the second transition state in the aqueous cleavage of the Si-O bond of Si(OH)2-O in the ring Si(OH)2O(SiH2O)2 (a cluster model of strained SiO2) by water (helped by NH3), 3 further explicit waters, etchant at 1 mol/L, associative path; at this point: Si-O breaks | ωB97M-V/SMD//B3LYP-D4 | Wiberg bond index (WBI) for the Si-O bond to the departing group: 0.25 | charge of the central Si in Knizia's intrinsic atomic orbital scheme: 1.89 e | q_IAO(leaving O): -1.05 e
the second intermediate in the aqueous cleavage of the Si-O bond of Si(NH2)(OH)2-OSiH3 (a cluster model of silicon oxynitride) by HF with HCl, 3 further explicit waters, etchant at 1 mol/L, its parts already together, associative path; at this point: adduct | ωB97M-V/SMD//B3LYP-D4 | Wiberg bond index (WBI) for the Si-O bond to the departing group: 0.44 | charge of the central Si in Knizia's intrinsic atomic orbital scheme: 1.92 e | q_IAO(leaving O): -0.86 e | WBI of the newly formed Si–F bond: 0.58
the intermediate in the aqueous cleavage of the Si-O bond of Si(OH)3-OAs(OH)2 (a cluster model of arsenic-doped oxide) by OH⁻ with N(CH3)4⁺, 3 further explicit waters, etchant at 1 mol/L, its parts already together, associative path; at this point: adduct | ωB97M-V/SMD//B3LYP-D4 | Wiberg bond index (WBI) for the Si-O bond to the departing group: 0.51 | charge of the central Si in Knizia's intrinsic atomic orbital scheme: 1.83 e | q_IAO(leaving O): -0.96 e
transition state 1 of aqueous Si-O bond cleavage in Si(OSiH₃)₃-OSiH₃, modelling SiO₂, by HF₂⁻ as the attacking anion with NH₄⁺ as the cation, 3 further explicit waters, etchant at 1 mol/L, its parts already together, associative path; at this point: Si-F forms | ωB97M-V/SMD//B3LYP-D4 | Wiberg bond index (WBI) for the Si-O bond to the departing group: 0.69 | charge of the central Si in Knizia's intrinsic atomic orbital scheme: 1.89 e | q_IAO(leaving O): -0.99 e | Wiberg index of the developing Si···F bond: 0.20
fourth intermediate in the aqueous cleavage of the Si-O bond of Si(OSiH3)F2-OSiH3 (a cluster model of SiO2) by F⁻, 6 further explicit waters, etchant at 1 mol/L, associative path; at this point: adduct | ωB97M-V/SMD//B3LYP-D4 | Wiberg bond index (WBI) for the Si-O bond to the departing group: 0.38 | charge of the central Si in Knizia's intrinsic atomic orbital scheme: 1.92 e | q_IAO(leaving O): -0.84 e
intermediate in the aqueous cleavage of the Si-O bond of Si(CH3)2(OH)-OSi(OH)3 (a cluster model of a low-k organosilicate) by OH⁻ with N(CH3)4⁺, 3 further explicit waters, etchant at 1 mol/L, its parts already together, associative path; at this point: adduct | ωB97M-V/SMD//B3LYP-D4 | Wiberg bond index (WBI) for the Si-O bond to the departing group: 0.66 | charge of the central Si in Knizia's intrinsic atomic orbital scheme: 1.65 e | q_IAO(leaving O): -1.01 e
first transition state in the aqueous cleavage of the Si-O bond of Si(GeH3)3-OH (a cluster model of SiGe) by OH⁻, 3 further explicit waters, etchant at 1 mol/L, associative path; at this point: Si-O forms and H transfer | ωB97M-V/SMD//B3LYP-D4 | Wiberg bond index (WBI) for the Si-O bond to the departing group: 0.69 | charge of the central Si in Knizia's intrinsic atomic orbital scheme: 0.63 e | q_IAO(leaving O): -0.92 e | Wiberg index of the developing Si···O bond: 0.07
intermediate formed during Si–O scission of the SiO₂ model cluster Si(OH)₃-OSi(OH)₃ by aqueous H₃PO₄, 4 further explicit waters, etchant at 1 mol/L, associative path; at this point: adduct | ωB97M-V/SMD//B3LYP-D4 | Wiberg bond index (WBI) for the Si-O bond to the departing group: 0.67 | charge of the central Si in Knizia's intrinsic atomic orbital scheme: 1.89 e | q_IAO(leaving O): -1.03 e
transition state 1 in the aqueous-phase Si–O scission of the SiO₂ model cluster SiF₃-OSiH₃ by HF, no further explicit waters, etchant at 1 mol/L, associative path; at this point: Si-F forms and H transfer | ωB97M-V/SMD//B3LYP-D4 | Wiberg bond index (WBI) for the Si-O bond to the departing group: 0.60 | charge of the central Si in Knizia's intrinsic atomic orbital scheme: 2.11 e | q_IAO(leaving O): -0.91 e | Wiberg index of the developing Si···F bond: 0.30
first intermediate in the aqueous cleavage of the Si-O bond of Si-OH at a corner of the cube Si8O12, whose other corners bear H (a cluster model of SiO2) by H3PO4, 3 further explicit waters, etchant at 1 mol/L, associative path; at this point: adduct | ωB97M-V/SMD//B3LYP-D4 | Wiberg bond index (WBI) for the Si-O bond to the departing group: 0.70 | charge of the central Si in Knizia's intrinsic atomic orbital scheme: 1.89 e | q_IAO(leaving O): -0.86 e
the second transition state in the aqueous cleavage of the Si-O bond of Si(OSiH3)2(OH)-OSiH3 (a cluster model of SiO2) by HF with HCl, 3 further explicit waters, etchant at 1 mol/L, its parts already together, associative path; at this point: H transfer | ωB97M-V/SMD//B3LYP-D4 | Wiberg bond index (WBI) for the Si-O bond to the departing group: 0.53
first-formed intermediate in the aqueous reaction of H₃PO₄ with the SiO₂ model cluster Si(OH)F₂-OSiH₃ that cleaves the silicon–oxygen bond, 1 further explicit water, etchant at 1 mol/L, associative path; at this point: adduct | ωB97M-V/SMD//B3LYP-D4 | Wiberg bond index (WBI) for the Si-O bond to the departing group: 0.66 | charge of the central Si in Knizia's intrinsic atomic orbital scheme: 1.98 e | q_IAO(leaving O): -1.01 e